Simulation summary

HSE06 on r²SCAN+rVV10 geometries predicts that a CuInP2S6-type monolayer of CuInP2Se6 (+4% equibiaxial strain, geometry optimization from a polar initial guess, dipole moment upward) (remark: not checked against measurements) has a theoretical energy band gap of 1.6 eV.
r2SCAN meta-GGA predicts that an In atom (bonded to 6 O; 2.58 Å from the defect) at an O vacancy holding one H (charge -1; as H on metal; the missing O was bonded to 1 In and 2 Ga; nearest metals Ga at 1.6 Å, In at 1.7 Å, Ga at 2.1 Å, In at 3.5 Å and In at 3.6 Å) in amorphous In-Ga-Zn-O (In:Ga:Zn = 4:1:1) (remark: such values missed their lab check, which had only other elements; a learned potential made the glass; it may ionize in a larger cell; metals trap two of the electrons, and in HSE06 such forms are almost never as stable as charge +1) has a ¹¹⁵In nuclear quadrupole coupling constant (C_Q) of -164 MHz and a η (EFG) of 0.39.
r²SCAN+rVV10 on rescaled rev-vdW-DF2 geometries predicts that outward diffusion of S at the N-terminated ε-TaN(10-11) surface (1.2 S atoms/nm², from its most stable site 2.15 to 4.3 Å deep to that on the surface) (remark: not checked against measurements; the saddle leads to a state with a displaced host atom; not the effective barrier, as the route passes a lower minimum that would trap the atom) has a transition-state energy relative to the initial state, excluding zero-point energy of 0.99 eV.
DD-r²SCAN gives a Cd-on-Ga substitution (Cd_Ga) in GaP (charge-state-specific ground-state geometry) (remark: not checked against measurements) a V_rel (q = -1, E_F = VBM) of 8.8 Å^3, a relaxation volume (charge state -1, electron reservoir at the CBM) of 11.7 Å^3, a formation energy shift per percent of tensile biaxial (001) strain, q = -1, at E_F = E_V of -57 meV/% and a slope of defect formation energy vs. tensile strain, uniaxial stress along [110], charge -1, Fermi level at the valence band edge of -28 meV/%.
RPBE//rev-vdW-DF2 gives the reaction Ni(tmeda)Cl2* → NiCl2* + tmeda* on Ni/Si-terminated NiSi(111) precovered with 5.2 CH3 per nm² (1.54 nm² cell, tmeda: tetramethylethylenediamine) (remark: the clean surface's value is doubtful; DFT didn't follow the whole path; may be bound too weakly, as this method favours another spin; it binds differently on the clean surface) a difference in gas-referenced transition-state energy between the covered and clean surfaces (covered − clean) of 2.27 eV.
DFT (PBEsol) gives the band of the antisymmetric C-H stretch of CH3 bonded to In and Mo (one mode per cell) at the reacting site after the step InMe3 → InMe2* + Me* on uncovered (110) face of molybdenum (cell area 1.1 nm²) (remark: such values missed their lab check in r2SCAN+rVV10; the product may have lower forms) a harmonic vibrational frequency of 3035 cm-1.
PBE0-D3(BJ) on r²SCAN+rVV10 geometries gives the reaction Ga-O + H2O → Ga-OH + H-O of one molecule with one Ga-O bond in non-crystalline InGaZnO4 (for cleavage of one typical Ga–O bond of length 1.84 Å, Ga center bound to 4 O, departing O bound to 2 Ga and 1 Zn, angles at O of 115° and 122° to the bond) (remark: the same calculation in r2SCAN+rVV10 missed its lab check on reaction energies; a learned potential made the glass; other bonds change too; the search is unsure in glasses with a metal; the attacked bond doesn't fully break) an E(product) − E(empty glass) − E(free molecule) of 0.95 eV.
RPBE on r²SCAN geometries gives Hf diffusion by exchange with a vacancy in IrSi (Pnma, orthorhombic) (Ir-substitutional, in a pair with V_Ir, axes chosen so that c > a > b, rich limits at Δμ_i = 0 or zero vacancy formation energy, whichever is reached first, without other compounds) (remark: the same calculation in r2SCAN missed its lab check; diffusion in real samples may be far faster) a Q with thermal equilibrium vacancies (Ir-rich limit) of 3.86 eV and a Q with thermal equilibrium vacancies (Si-rich limit) of 2.53 eV.